Calculations on OsFe3B4 (Pm) (+1% biaxial strain in the (001) plane) with PBE yield a volume of 9 Å³ per atom.

Calculations on Li2NbSbO6 (R3) with HSE06@PBE yield a theoretical band gap of 4.7 eV.

Calculations on LiAl7 (P-6m2) with PBE yield a theoretical band gap of 0.0 eV.

Calculations on WN (I4/mmm) (+1.2% biaxial strain in the (001) plane) with LDA yield a density of states within about 0.2 eV of the Fermi level of 0.455 states/eV per atom, an energy relative to the unstrained cell of 7.782 meV/atom and a mean in-plane stress, positive in tension of 8.681 GPa.

Calculations on rock-salt lanthanum monosulfide (Fm-3m) with rSCAN yield a density of states within about 0.2 eV of the Fermi level of 0.547 states/eV per atom and a mean Fermi velocity of 7.332 10⁵ m/s.

Calculations on InGaAlAs3 (P3m1) with PBE yield a volume of 26 Å³ per atom.

With PBE, we obtain for a two-dimensional structure of indium monoselenide an ionization energy of 5.9 eV.

Calculations on TaNbO5 (Pmc21) (-3% uniaxial strain along [100]) with PBEsol yield a lattice constant a of 3.671 Å, a lattice constant b of 7.352 Å, a lattice constant c of 6.253 Å, a density of 6.963 g/cm³, a mean distance to the nearest neighbour of 1.920 Å and a shortest distance from O to its first shell of neighbours of 1.895 Å.

Calculations on YCu4Al8 (I4/mmm) (+3% uniaxial strain along [110]) with PBE yield a mean transverse strain of -0.615 %.

Calculations on InGaSe2 (R3m) with HSE06@PBE (remark: doubtful: the step to a band edge, which was taken from another method's bands, may not hold here) yield a theoretical band gap of 0.7 eV.

With PBE0, we obtain for In4TeSeS2 (P3m1) a theoretical smallest direct gap of 1.659 eV.

Calculations on CdHgBr2I2 (Pmm2) with PBE+D3(BJ)+SOC yield a formation energy of -0.9 eV per atom.

With PBEsol, we obtain for CsGeI2Br (Pmmm) (+2% biaxial strain in the (001) plane, other dimensions held) a hole mass (harmonic mean over directions) of 0.350 m_e, an energy relative to the unstrained cell of 4.459 meV/atom and a mean in-plane stress, positive in tension of 0.946 GPa.

Calculations on monoclinic zirconium dioxide (P21/c) (+1.5% uniaxial strain along [010], other dimensions held) with r2SCAN (remark: doubtful) yield a hole mass (harmonic mean over directions) of 2.863 m_e.

With GW (G0W0 from PBE), we obtain for HfAsI (P3m1) (+2% biaxial strain in the (0001) plane) (remark: doubtful: the step to a band edge, which was taken from another method's bands, may not hold here) a theoretical band gap of 1.8 eV.

Calculations on InAuO (P4222) with MACE-MPA-0 (machine-learned potential) (remark: without LO-TO splitting) yield a highest zone-center phonon of 518 cm⁻¹.